{"formula": "In2Te2S", "sg": "#44", "case": "hole transport", "xc": "HSE06 + SOC", "Seebeck coefficient at 300 K and a carrier concentration of 1e+18 cm⁻³ [μV K⁻¹]": 398, "Seebeck coefficient at 300 K and a carrier concentration of 1e+19 cm⁻³ [μV K⁻¹]": 214, "Seebeck coefficient at 300 K and a carrier concentration of 1e+20 cm⁻³ [μV K⁻¹]": 98, "Seebeck coefficient at 300 K and a carrier concentration of 1e+21 cm⁻³ [μV K⁻¹]": 48}
{"formula": "Rb3TiF7", "sg": "#127", "case": "hole transport", "xc": "r2SCAN + SOC", "remark": "The holes are so heavy that they may hop rather than move in bands, which the calculation assumes", "Seebeck coefficient at 300 K and a carrier concentration of 1e+18 cm⁻³ [μV K⁻¹]": 827, "Seebeck coefficient at 300 K and a carrier concentration of 1e+19 cm⁻³ [μV K⁻¹]": 628, "Seebeck coefficient at 300 K and a carrier concentration of 1e+20 cm⁻³ [μV K⁻¹]": 430, "Seebeck coefficient at 300 K and a carrier concentration of 1e+21 cm⁻³ [μV K⁻¹]": 230}